Calculated properties

Task: estimate the TASK result for the oxygen-vacancy–hydrogen complex near the interface of m-HfO2(001) grown on a-SiO2 (depth in a-SiO2 = 2.0 Å, relative to interface 1) (remark: one site in one model; shallow levels aren't counted; the passivant doesn't stay bonded at the defect; includes a wider rearrangement of the stack).
Answer: preferred charge state with EF at the top of the valence band of monoclinic HfO2 3 e and stable charge state at EF = E_CBM of monoclinic HfO2 -1 e